Within r²SCAN, the recoil ejection of H from the surface of H/Si(100)-(2×1) (1 H per dimer atom) + HF (0.8 nm⁻²) (kick along the outward normal to the H atom, which has 1 H-Si bond to the surface and lies 0.01 Å below the highest atom, 1.18 nm² cell at 0 K) is found to have a H–Si distance (bond to the surface, before recoil) of 1.49 Å and a q(H) of the kicked atom (Bader partitioning, before recoil) of -0.61 e.